Calculated properties

Q: What does r²SCAN give for the monoclinic HfNiGeSi(010) surface (P21/m) (3.7 Å thick layer)?
A: The density of states within about 0.2 eV of the Fermi energy is 0.695 states/eV per atom.

Task: estimate the GGA-PBE result for a (100) slab of tetragonal indium bismuthide (InBi) (P4/nmm) (14.7 Å thick layer) (remark: doubtful).
Answer: density of states within about 0.2 eV of the Fermi energy 0.471 states/eV per atom

Task: estimate the GGA-PBE result for the tetragonal lanthanum dicarbide(100) surface (7.8 Å thick layer).
Answer: density of states within about 0.2 eV of the Fermi energy 0.335 states/eV per atom

Task: estimate the GGA-PBE result for the tetragonal BaFe2PAs(100) surface (I4mm) (5.7 Å thick layer) (remark: doubtful).
Answer: density of states within about 0.2 eV of the Fermi energy 1.191 states/eV per atom

Q: What does LDA give for the C40 tantalum disilicide(0001) surface (P6222) (8.8 Å thick layer)?
A: The density of states within about 0.2 eV of the Fermi energy is 0.762 states/eV per atom.

Task: estimate the GGA-PBEsol result for a (110) slab of tetragonal HfTi2N3 (hafnium titanium nitride) (I4/mmm) (4.3 Å thick layer).
Answer: density of states within about 0.2 eV of the Fermi energy 0.510 states/eV per atom

Task: estimate the GGA-PBEsol result for the β-tin(110) surface (4.1 Å thick layer) (remark: doubtful: the k-mesh, or the interpolation on it, may be too coarse).
Answer: density of states within about 0.2 eV of the Fermi energy 0.646 states/eV per atom

Task: estimate the LDA result for the monoclinic ordered Hf0.75Zr0.25N(010) surface (C2/m) (8.0 Å thick layer).
Answer: density of states within about 0.2 eV of the Fermi energy 0.522 states/eV per atom

Q: What does PBE+D3(BJ) give for a two-dimensional crystal of 4Hb-tantalum diselenide (N = 2 layers)?
A: The density of states within about 0.2 eV of the Fermi energy is 0.669 states/eV per atom.

As measured, Mn0.50Zn0.50 (alloy, β1, CsCl type, Pm-3m) has an ordered moment of 3.4 μB (for Mn, canted, total Mn moment, neutron diffraction).
Q: What does GGA-PBEsol give for MnZn (Pm-3m)?
A: The density of states within about 0.2 eV of the Fermi energy is 0.511 states/eV per atom, the avg. Fermi velocity v_F is 3.078 10⁵ m/s, the spin polarisation of the electronic states near the Fermi level is -49.77 % and the maximum site-projected spin moment is 2.798 μB.

Q: What does GGA-PBE give for a slab model of the (010) surface of Zr-Ni compound ZrNi (≈15-Å-thick layer)?
A: The density of states within about 0.2 eV of the Fermi energy is 0.870 states/eV per atom.

Task: estimate the GGA-PBE result for the tetragonal zirconium trialuminide(100) surface (10.0 Å thick layer).
Answer: density of states within about 0.2 eV of the Fermi energy 0.429 states/eV per atom

Q: What does r²SCAN+rVV10 give for rhombohedral Au-Cu compound AuCu4 (R-3m)?
A: The density of states within about 0.2 eV of the Fermi energy is 0.284 states/eV per atom.

Task: estimate the GGA-PBEsol result for a (010) slab of monoclinic PtNiGe2 (platinum nickel germanide) (P21/m) (3.6 Å thick layer).
Answer: density of states within about 0.2 eV of the Fermi energy 0.505 states/eV per atom

Q: What does LDA give for rhombohedral FePSe3 (R-3) (remark: doubtful)?
A: The density of states within about 0.2 eV of the Fermi energy is 0.585 states/eV per atom.

Task: estimate the GGA-PBE result for orthorhombic Hf2TiCN2 (Imm2).
Answer: density of states within about 0.2 eV of the Fermi energy 0.324 states/eV per atom

Task: estimate the GGA-PBEsol result for a slab model of the (0001) surface of Ni-In compound Ni2In3 (thickness ~11 Å, Ag replacing the outermost In atoms).
Answer: density of states within about 0.2 eV of the Fermi energy 0.573 states/eV per atom

Q: What does GGA-PBEsol give for the cubic Fe-Ru-Pb compound Fe2RuPb(110) surface (Fm-3m) (8.7 Å thick layer)?
A: The density of states within about 0.2 eV of the Fermi energy is 1.130 states/eV per atom, the spin polarisation of the electronic states near the Fermi level is -18.50 % and the maximum site-projected spin moment is 2.594 μB.

Task: estimate the WC result for a (001) film of Te (about 10 Å thick, with Se for the outermost Te) (remark: doubtful).
Answer: density of states within about 0.2 eV of the Fermi energy 0.712 states/eV per atom

Q: What does GGA-PBEsol give for the orthorhombic La-Zn compound LaZn2(110) surface (Imma) (7.9 Å thick layer)?
A: The density of states within about 0.2 eV of the Fermi energy is 0.767 states/eV per atom.

Task: estimate the r²SCAN+rVV10 result for orthorhombic Ca-Ag compound CaAg (Cmcm).
Answer: density of states within about 0.2 eV of the Fermi energy 0.571 states/eV per atom and avg. Fermi velocity v_F 5.718 10⁵ m/s

Task: estimate the GGA-PBE result for the (110) surface of LiPdAgIn (F-43m) (9.0 Å film).
Answer: density of states within about 0.2 eV of the Fermi energy 0.453 states/eV per atom

Q: What does PBE+D3(BJ) give for monoclinic SbVSe4 (P2/m)?
A: The density of states within about 0.2 eV of the Fermi energy is 0.598 states/eV per atom, the spin polarisation of the electronic states near the Fermi level is 42.64 % and the maximum site-projected spin moment is 0.791 μB.

Task: estimate the r²SCAN result for the (111) surface of HfRh3 (Pm-3m) (9.1 Å film).
Answer: density of states within about 0.2 eV of the Fermi energy 0.940 states/eV per atom

Task: estimate the vdW-DF-cx result for the rhombohedral Ti-Rh compound TiRh(11-20) surface (R-3m) (8.8 Å thick layer).
Answer: density of states within about 0.2 eV of the Fermi energy 1.077 states/eV per atom

Q: What does GGA-PBEsol give for the cubic Ru-Co-Al compound RuCoAl2(110) surface (Fm-3m) (6.2 Å thick layer)?
A: The density of states within about 0.2 eV of the Fermi energy is 1.078 states/eV per atom.

Task: estimate the GGA-PBEsol result for the tetragonal LaNiBN(001) surface (P4/nmm) (22.1 Å thick layer).
Answer: density of states within about 0.2 eV of the Fermi energy 0.483 states/eV per atom

Q: What does GGA-PBEsol give for trigonal SnSi2Ge3 (P3m1)?
A: The density of states within about 0.2 eV of the Fermi energy is 0.058 states/eV per atom, the G_VRH is 43.30 GPa, the E_Hill is 107.3 GPa, the elastic stiffness coefficient c11 is 129.3 GPa, the elastic stiffness coefficient c12 is 40.47 GPa and the elastic stiffness coefficient c13 is 33.07 GPa.

Q: What does WC give for the (110) surface of W (Im-3m) (4.5 Å film)?
A: The density of states within about 0.2 eV of the Fermi energy is 1.014 states/eV per atom.

Q: What does r²SCAN give for the tetragonal La-Cu-Sn compound LaCu2Sn2(100) surface (P4/nmm) (4.5 Å thick layer) (remark: doubtful)?
A: The density of states within about 0.2 eV of the Fermi energy is 0.280 states/eV per atom.

Q: What does AM05 give for a slab model of the (110) surface of La-Cd compound LaCd (≈11-Å-thick layer)?
A: The density of states within about 0.2 eV of the Fermi energy is 1.067 states/eV per atom.

Q: What does LDA give for the trigonal W-Mo compound W2Mo(10-10) surface (P-3m1) (3.8 Å thick layer)?
A: The density of states within about 0.2 eV of the Fermi energy is 1.037 states/eV per atom.